| Formula | Symmetry | Case | Functional | Remark | Result |
|---|---|---|---|---|---|
| Sn₂GeSi₉ | P3m1 | +2.4% uniaxial strain along [0001] | LAK | - | DOS near EF (about ±0.4 eV) 0.100 states/eV per atom; elastic strain energy 7.373 meV/atom; axial stress under uniaxial loading (tensile positive) 4.209 GPa |
| W₂TiMoTe₈ | P6̄m2 | - | optB88-vdW | - | DOS near EF (about ±0.4 eV) 0.272 states/eV per atom |
| Sc₆AlGaSi₄ | C2/m | +1.6% biaxial strain in the (001) plane, other dimensions held | vdW-DF2 | - | DOS near EF (about ±0.4 eV) 0.633 states/eV per atom; elastic strain energy 5.968 meV/atom; average of the two in-plane principal stresses (tension taken as positive) 3.105 GPa |
| MnIr3 | P4/mmm | +2.25% biaxial strain in the (110) plane | LDA | not the ground state | DOS near EF (about ±0.4 eV) 1.081 states/eV per atom; max. atomic spin moment ms 2.149 μB |
| Zr3PdPt2Zn3In3 | Imm2 | - | HSEsol | - | DOS near EF (about ±0.4 eV) 0.294 states/eV per atom; mixing energy relative to ZrPtZnIn and ZrPdZnIn in the F4̄3m structure -1.018 meV/atom |
| Ba2CaMgN8 | C2 | - | MS-PBEl | - | DOS near EF (about ±0.4 eV) 0.515 states/eV per atom |
| Ti₄VMo₃C₄ | R3m | - | vdW-DF-C09 | - | DOS near EF (about ±0.4 eV) 0.824 states/eV per atom |
| Sc₆CuAuIn₄ | I4/mmm | +3% biaxial strain in the (001) plane, other dimensions held | r2SCAN | - | DOS near EF (about ±0.4 eV) 0.733 states/eV per atom; elastic strain energy 18.17 meV/atom; average of the two in-plane principal stresses (tension taken as positive) 4.412 GPa |
| Al₃GaTe₄ | Pm3̄m | - | PBEsol | - | DOS near EF (about ±0.4 eV) 0.351 states/eV per atom; ω_max(Γ) of the simulation cell 173.8 cm-1 |
| SrPdPt₃Ag | R3m | - | HSE06 | - | DOS near EF (about ±0.4 eV) 0.426 states/eV per atom; ω_max(Γ) of the simulation cell 234.8 cm-1; mixing energy relative to SrPd₄Ag and SrPt₄Ag in the F4̄3m structure 1.268 meV/atom |
| TaV2Ir3Rh3Zn3 | Imm2 | - | PBEsol | - | DOS near EF (about ±0.4 eV) 0.551 states/eV per atom; G_VRH 98.31 GPa; VRH Young's modulus 261.4 GPa; ω_max(Γ) of the simulation cell 238.9 cm-1; mixing energy relative to TaIrRhZn and VIrRhZn in the I4̄m2 structure 2.563 meV/atom; Poisson's ratio (Voigt–Reuss–Hill average) 0.330 |
| CaY₂Pt₂Au | I4mm | - | revTPSS | - | DOS near EF (about ±0.4 eV) 0.561 states/eV per atom |
| Pd₉Cd₂In | P3̄m1 | - | r2SCAN | - | DOS near EF (about ±0.4 eV) 0.799 states/eV per atom; ω_max(Γ) of the simulation cell 197.6 cm-1; mixing energy relative to Pd₃In and Pd₃Cd in the Pm3̄m structure 0.901 meV/atom |
| MnFeGa2 | P4/mmm | - | r2SCAN | - | DOS near EF (about ±0.4 eV) 0.462 states/eV per atom; spin polarisation near the Fermi level -9.82 %; max. atomic spin moment ms 3.416 μB |
| In4As3N | Pm-3m | - | HSE06 | - | DOS near EF (about ±0.4 eV) 0.398 states/eV per atom; ω_max(Γ) of the simulation cell 207.8 cm-1 |
| Ba₃Zn | P4/mmm | - | HSE06 | - | DOS near EF (about ±0.4 eV) 1.019 states/eV per atom; ω_max(Γ) of the simulation cell 95.24 cm-1 |